Computed values

At the PBE0-D3(BJ) level, gaseous HfI3 shows a μ of 0.01 D, an energy of the highest-lying occupied molecular orbital of -5.98 eV, a calculated HOMO-LUMO separation of 3.49 eV, an E_ZPVE of 4.3 kJ mol⁻¹, a standard molar entropy at 298 K of 395 J/(mol K) and a strongest infrared absorption peak, harmonic wavenumber of 219 cm^-1.

At the PBE0-D3(BJ) level, gaseous Ti(OMe)4(C2H4) shows a μ of 1.26 D, an energy of the highest-lying occupied molecular orbital of -7.53 eV, a calculated HOMO-LUMO separation of 6.83 eV, an E_ZPVE of 573.6 kJ mol⁻¹, a standard molar entropy at 298 K of 631 J/(mol K) and a strongest infrared absorption peak, harmonic wavenumber of 1192 cm^-1.

According to scalar-relativistic r2SCAN, an isolated system of one neutral hydrogen atom and one neutral vanadium atom (most stable electronic state found, plus sign indicates excess positive charge on the V side) has a net electric dipole at a pair distance of 0.05 Å of 0.35 D, a net electric dipole at a pair distance of 0.07 Å of 0.47 D, a net electric dipole at a pair distance of 0.1 Å of 0.47 D, a net electric dipole at a pair distance of 0.125 Å of 0.39 D, a net electric dipole at a pair distance of 0.15 Å of 0.31 D and a net electric dipole at a pair distance of 0.2 Å of 0.09 D.

According to ωB97X-D3(BJ), gaseous Hf(OSiH3)I3 has a μ of 1.75 D.

At the rev-vdW-DF2 level, gaseous OsC8F6HN2O3, the monomer of Os2(C5HF6N2)2(CO)6 (C5HF6N2 has SMILES FC(F)(F)c1cc(C(F)(F)F)[n-]n1) (from the crystal with space group P-421m, 2 formula units per primitive cell) shows a μ of 1.10 D and a lowest ω_harm of 10 cm^-1.

At the PBE0-D3(BJ) level, gaseous [TiEt4]2 shows a μ of 0.07 D, an energy of the highest-lying occupied molecular orbital of -6.84 eV, a calculated HOMO-LUMO separation of 5.66 eV, an E_ZPVE of 1329.8 kJ mol⁻¹, a standard molar entropy at 298 K of 901 J/(mol K) and a strongest infrared absorption peak, harmonic wavenumber of 547 cm^-1.

At the ωB97M-V without VV10//ωB97X-D3(BJ) level, gaseous CuBr2 (name: copper dibromide) shows a dipole moment μ of 0.00 D.

According to ωB97M-V without VV10//ωB97X-D3(BJ), gaseous IrMeCl2 (name: dichloro(methyl)iridium) has a dipole moment μ of 1.20 D.